Simulation summary

* interstitial H near the interface of amorphous La2O3 on amorphous SiO2, 1.8 Å into the amorphous La2O3 from interface 2, bonded to 1 O at charge +1, bonded to 3 La at charge -1: DFT-HSE06 (remark: one site in one model; includes a wider rearrangement of the stack; the H stays a proton, with its electrons on the stack's own atoms; not converged with the cell's size; this method missed its lab check) spacing of the (q/q−1) and (q+1/q) charge transition levels, U_eff = ε(q/q−1) − ε(q+1/q), at q = 0 -2.27 eV
* NiAl intermetallic [Pm-3m], adsorbed atomic Cl on the (110) surface, vicinal (5 4 -1), unreconstructed, [1-11] step direction, terrace width 10.5 Å, Cl in the middle of the terrace (1 Ni + 2 Al of the terrace), 9.9 Å of step per Cl: DFT-PBEsol z − z(unrelaxed terrace) 1.92 Å, minimum Cl-Ni distance 2.36 Å
* reaction Ir(MeCp)(cod)* + H* → Ir(cod)* + MeCpH* on Ir(100), MeCpH: 1-methylcyclopentadiene, cod: 1,5-cyclooctadiene: optB88-vdW//rev-vdW-DF2 (remark: the same calculation in rev-vdW-DF2 missed its lab check; the path may rise further; only an estimate, as no saddle converged) E_act vs. separately adsorbed reactants 0.14 eV
* polar orthorhombic Hf0.5Zr0.5O2(111) thin film (space group Pca2_1) with rhodium (111) top and bottom electrodes shorted together, 6 cation planes thick, ordered alloy, fcc Rh strained to fit the film, abrupt single-domain model, polarization counted from cubic fluorite, with 1/2 O added for each outermost cation at its top interface, polarized away from the top interface, at the interface that the polarization points toward: r2SCAN+rVV10 (remark: not checked against measurements) areal density of Hf(film)–Rh(electrode) contacts 13.3 per nm², length of the shortest contact between hafnium in the film and rhodium in the electrode 2.92 Å, ⟨d⟩ of Hf(film)–Rh(electrode) contacts 3.27 Å
* parallel bilayer of GaSe-type AlSe in AbbA BccB stacking, anion positions in capital letters, lowest atomic plane first: HSE06 on r2SCAN+rVV10 geometries (remark: not checked against measurements) average electrostatic potential at the top-layer atoms relative to the bottom-layer atoms 0.9 mV
* aluminum nitride (AlN), defect pair of the aluminum vacancy and a beryllium atom occupying an aluminum lattice site, charge state -1, total spin 3/2, point group approx. Cs: DFT-HSE06 (remark: a state with opposed spins is lower; the ground state is unsure) total aluminum spin population 0.02 electrons, total beryllium spin population -0.01 electrons, total nitrogen spin population 2.99 electrons
* NbC [Fm-3m], V on Nb's site: optB86b-vdW on r2SCAN geometries local magnetic moment on V 0 Bohr magnetons
* F impurity at the bcc W Σ9 (114)[1-10] symmetric tilt GB, segregant areal density 1.17 nm^-2: DFT-r2SCAN (remark: this method missed its lab check) ΔE_seg of the lowest-energy segregation site vs. the most stable bulk W site (negative = favourable) -3.48 eV
* product complex of the gas-phase protonolysis Sn(N(CH3)2)4 + HCl → Sn(N(CH3)2)3Cl + HN(CH3)2, S = 0: ωB97M-V//ωB97X-D3(BJ) (remark: not checked against measurements) enthalpy relative to the separated reactants at 298 K -131.9 kJ/mol
* nitrogen substituting for oxygen together with added hydrogen near the amorphous HfO2/amorphous InGa3Zn2O8 interface, within non-crystalline InGa3Zn2O8, 0.6 Å from interface no. 1: DFT-r2SCAN (remark: one site in one model; includes a wider rearrangement of the stack; an unsure charge correction; the passivant doesn't stay bonded at the defect; not checked against measurements) ΔE of the passivation reaction with H2 molecules as reference, E_F = midgap of a-InGa3Zn2O8 (ΔE < 0 exothermic) -2.27 eV
* TaBr5 adsorbed on Si-terminated TaSi2(10-12) precovered with 7.9 Cl per nm², 1.53 nm² cell: optB88-vdW//rev-vdW-DF2 (remark: the same calculation in rev-vdW-DF2 missed its lab check on clean surfaces; the surface itself rearranges; the layer rearranges into a lower form than its reference; an adsorbed state may be short-lived; may include a further rebuilding of the surface; the clean surface was searched harder than the layer; it binds differently on the clean surface) adsorption energy difference from the bare surface (positive if weaker) 1.34 eV
* amorphous In-Ga oxide (In:Ga = 2:1), O atom (bonded to 1 In and 2 Ga; 2.73 Å from the defect) at an O vacancy holding two H (charge +2; as one H on metal and a hydroxyl; the missing O was bonded to 1 In and 2 Ga; nearest metals Ga at 1.8 Å, Ga at 2.0 Å, In at 2.6 Å, In at 3.3 Å and In at 3.3 Å): DFT-r2SCAN (remark: not checked against measurements; a learned potential made the glass; includes a lasting rearrangement of the glass; without the cell's charged background, about 0.2 eV higher per unit of positive charge; with the core hole its sign may differ) initial-state O 1s core-level binding energy shift relative to the O average in the defect-free film -0.23 eV, O 1s binding energy shift in the initial-state approximation, relative to the same atom without the defect 0.04 eV
* hydroxylated m-ZrO2(-111) at a bridging OH coverage of 4.5 nm⁻², C atom (in C16H41HfN4; bonded to 2 H, N and C; one of 8 alike) of reacted Hf(NEt2)4 (turned into C16H41HfN4 (with H from the slab, on O)), surface concentration Γ = 0.56 nm⁻²: PBEsol ΔSCF on r2SCAN+rVV10 geometries (remark: not checked against measurements; other products may be lower) core-level C 1s binding-energy shift (relative to C bonded to 2 H, N and C in gaseous Hf(NEt2)4, a mean over 8 such atoms) -0.40 eV
* monoclinic HfO2, defect pair of a silicon atom occupying a hafnium lattice site and a scandium atom occupying a hafnium lattice site, charge 0, spin 1/2, about C1 symmetry, nucleus: O with 1 O at 2.10 Å and 3 Hf at 2.10 to 2.16 Å, 2.1 Å from the atom with the most spin: r2SCAN on HSE06 geometries (remark: a lower, rearranged state exists) ¹⁷O quadrupole coupling constant -5.78 MHz, site spin magnetisation (Voronoi-cell integration) 0.445 electrons
* beta-Ga2O3 [C2/m], defect pair of a magnesium atom occupying a gallium lattice site and a beryllium atom occupying a gallium lattice site, charge -1, spin 1/2, on the Ga site with 4 O at a mean 1.84 Å and the Ga site with 6 O at a mean 2.00 Å, about C1 symmetry, nucleus: O with 1 Be at 1.73 Å, 1 Ga at 1.91 Å and 1 Mg at 2.17 Å, with the most spin: r2SCAN on HSE06 geometries ¹⁷O quadrupole coupling constant -10.6 MHz, site spin magnetisation (Voronoi-cell integration) 0.735 electrons
* regular Hf-O bond near the interface of crystalline monoclinic HfO2(001) on amorphous SiO2, 0.1 Å into the monoclinic HfO2 from interface 2, total charge 0, reaction: among the atoms of Hf-O + H2, a step that breaks Si-O and H-H and forms Si-H, Si-O and O-H: DFT-r2SCAN (remark: one path at one site in one model; a more direct path may be much lower; only H's modes are counted; not checked against measurements) change in forward barrier height due to zero-point energy, for hydrogen 0.121 eV, ZPE(TS) − ZPE(initial state), D isotope 0.086 eV, ΔZPE of the reverse barrier with hydrogen -0.109 eV, ZPE correction to the reverse activation energy (D) -0.077 eV, zero-point energy of the products minus that of the reactants, with hydrogen 0.231 eV, ZPE(final state) − ZPE(initial state), D isotope 0.163 eV
* In2O3 in the amorphous phase, O atom (bonded to 3 In; 2.81 Å from the defect) at an O vacancy holding two H (charge 0; as two H on metals; the missing O was bonded to 3 In; nearest metals In at 2.2 Å, In at 2.3 Å, In at 2.4 Å, In at 3.2 Å and In at 3.2 Å): HSE06 on r2SCAN geometries (remark: such values missed their lab check; a learned potential made the glass) ¹⁷O QCC (C_Q) 6.56 MHz
* amorphous In-Ga-O with In:Ga = 1:2, Ga atom (bonded to 5 O; 2.62 Å from the defect) at an O vacancy holding one H (charge -1; as H on metal; the missing O was bonded to 2 In and 1 Ga; nearest metals In at 1.9 Å, In at 1.9 Å, Ga at 1.9 Å, In at 3.3 Å and Ga at 3.5 Å): DFT-r2SCAN (remark: not checked against measurements; a learned potential made the glass; metals trap two of the electrons, and in HSE06 such forms are almost never as stable as charge +1; without the cell's charged background, about 0.2 eV higher per unit of positive charge; with the core hole its sign may differ) initial-state Ga 1s core-level binding energy shift relative to the Ga average in the defect-free film 0.30 eV, Ga 1s binding energy shift in the initial-state approximation, relative to the same atom without the defect 0.07 eV
* short-circuited TiN(111)/Hf0.5Zr0.5O2(001)/TiN(111) capacitor with a polar Pca2_1 film and Ti-terminated electrodes, 8 cation planes thick, ordered alloy, rock-salt TiN strained to fit the film, abrupt single-domain model, polarization counted from cubic fluorite, with Hf in place of all the outermost cations at its top interface, at the bottom electrode: TASK on r2SCAN+rVV10 geometries (remark: the same calculation in r2SCAN+rVV10 missed its lab check; includes any change in the interface's bonding) n-type SBH difference between polarization states (away from minus toward the electrode) 0.66 eV
* isolated Co atom on Rh(111) precovered with 1/4 monolayer of Cl: r2SCAN+rVV10 (remark: this method missed its lab check on metal adatoms; the slab's magnetism may be an artefact; the added element's arrangement is assumed) adsorption energy relative to the free atom (negative = bound) -4.054 eV
* short-circuited IrO2(100)/Hf0.5Zr0.5O2(001)/IrO2(100) capacitor with a polar Pca2_1 film and O-terminated electrodes, 8 cation planes thick, ordered alloy, rutile IrO2 strained to fit the film, abrupt single-domain model, polarization counted from cubic fluorite, with 1/2 N added for each outermost cation at its top interface, polarized toward the top interface, at the interface that the polarization points away from: r2SCAN+rVV10 (remark: not checked against measurements; the film reconstructed here) areal density of Hf(film)–O(electrode) contacts 6.3 per nm², length of the shortest contact between hafnium in the film and oxygen in the electrode 2.18 Å, ⟨d⟩ of Hf(film)–O(electrode) contacts 2.43 Å, areal density of Zr(film)–Ir(electrode) contacts 7.6 per nm², length of the shortest contact between zirconium in the film and iridium in the electrode 2.92 Å, ⟨d⟩ of Zr(film)–Ir(electrode) contacts 3.39 Å
* hydroxylated wurtzite ZnO(0001) with a bridging OH density of 5.6 × 10¹⁴ cm⁻², surface O atom (bonded to Zn, and to Hf of the adsorbate; 0.6 Å above the adsorbate-free surface's top heavy atom) beside the adsorbed product of the step O-H* + Hf(NMe2)4 → O-Hf(NMe2)3* + HNMe2, surface concentration Γ = 0.92 nm⁻²: r2SCAN ΔSCF on r2SCAN+rVV10 geometries (remark: its lab check passed, but had no case like this; the slab has an unscreened polarization field; the product may have lower forms) O 1s final-state shift vs. the substrate line 0.13 eV
* Ru(0001) (clean surface), C atom (bonded to 3 H and C, and to Ru of the surface) of intact adsorbed Mo(NtBu)2(NMe2)2, surface concentration Γ = 0.63 nm⁻²: r2SCAN+rVV10 (remark: partly dissociated, with a bond stretched by over 18%) shortest C-H bond distance 1.09 Å, longest C–H bond 1.13 Å, d(C–C) 1.52 Å, adsorbate–substrate bond distance d(C–Ru) 2.59 Å, vertical offset Δz from the highest non-H atom of the pre-adsorption surface 2.6 Å
* amorphous Ga-Zn-O with Ga:Zn = 2:1, O atom (bonded to 2 Ga; 3.20 Å from the defect) at an O vacancy holding one H (charge +1; as H on metal; the missing O was bonded to 3 Ga; nearest metals Ga at 1.8 Å, Ga at 1.9 Å, Ga at 2.9 Å, Ga at 3.5 Å and Zn at 3.5 Å): LAK on r2SCAN geometries (remark: such values missed their lab check; a learned potential made the glass) ¹⁷O QCC (C_Q) 4.73 MHz
* amorphous In-Zn-O with In:Zn = 2:1, In atom (neighbours O at 2.06, 2.07, 2.13, 2.17 and 2.30 Å; nearest metal In at 3.19 Å; 2.55 Å from the defect) at interstitial H (charge +1; as a hydroxyl; nearest metals In at 2.6 Å, In at 2.6 Å, In at 2.9 Å, In at 3.4 Å and In at 3.5 Å): HSE06 on r2SCAN geometries (remark: such values missed their lab check, which had only other elements; a learned potential made the glass) QCC C_Q for In-115 299 MHz, electric-field-gradient (EFG) asymmetry η 0.68
* unmodified copper (110), ordered monolayer of the thiol C12H26S (R-SH → RS* + ½ H2, R = dodecyl), areal density 3.72 nm⁻², 1-molecule supercell: r2SCAN+rVV10 on rev-vdW-DF2 geometries (remark: not checked against measurements; without the metal adatoms that real thiolates bind; a thicker slab binds a little more weakly) energy of reaction per attached molecule starting from the unfunctionalised substrate and the gas (negative if downhill) -2.58 eV
* InGaZnO4 glass, reaction In-O + H2 → In-H + H-O of one molecule with one In-O bond, one representative scissile bond (2.19 Å), attacked In centre bound to 6 O, leaving-group O bound to 4 In at 108°, 112° and 139° to the scissile bond: r2SCAN+rVV10 (remark: a learned potential made the glass) ZPE(pre-reaction complex) − ZPE(free molecule) − ZPE(empty glass) 0.18 eV
* zinc-blende ZnS, defect pair of the sulfur vacancy and an aluminum atom occupying a zinc lattice site, ground-state structure at each charge state q: DFT-r2SCAN (remark: the pair may not be bound; not checked against measurements) lowest diagonal component of the elastic dipole tensor in its principal axes, for charge state +1 and a Fermi level at the valence band edge (positive if it swells the crystal) -7.9 eV, intermediate principal component of the defect elastic dipole in charge state +1, Fermi energy at the valence-band maximum, positive for a defect that expands the host -1.1 eV, elastic dipole tensor, max. principal value (q = +1, E_F at VBM, > 0 for expansion) -0.6 eV
* Σ5 (210)[001] symmetric tilt grain boundary in L12 Al3Sc, normal tensile loading at 0 K, zero lateral strain, bicrystal of 56 sites, 4.1 Å minimum width, 13 Å GB spacing, cutoff 450 eV: DFT-r2SCAN (remark: not checked against measurements; usually a few % past an instability) theoretical tensile strength (peak normal stress) 12.9 GPa
* bare Ge(100), with buckled dimers (p(2×2)), Zr atom (bonded to 4 Cl, and to Ge of the surface) of intact adsorbed ZrCl4, coverage 0.78 per nm²: r2SCAN on r2SCAN+rVV10 geometries (remark: less sure, as electrons probably drifted into a level that the hole pulls down) Bader charge of Zr with the core hole (hole charge included) 1.94 e, ΔN_Bader of the adsorbate (core-hole state minus ground state, overestimates charge transfer) 0.70
* C [Fd-3m], defect pair of a nitrogen substitutional and a beryllium substitutional, defect charge +1, total spin 1, approximate point group C3v: r2SCAN on HSE06 geometries total beryllium spin population 0.18 electrons, total carbon spin population 1.81 electrons, total nitrogen spin population 0.01 electrons
* elementary step SiHCl3* → SiHCl2* + Cl* on the Si termination of NbSi2(10-12) at 5.2 nm⁻² I precoverage, A = 1.53 nm²: optB88-vdW//rev-vdW-DF2 (remark: the same calculation in rev-vdW-DF2 missed its lab check on clean surfaces' barriers; the clean surface's value is doubtful; it binds differently on the clean surface) ΔE_TS relative to the clean surface (gas-phase reference for both) 1.39 eV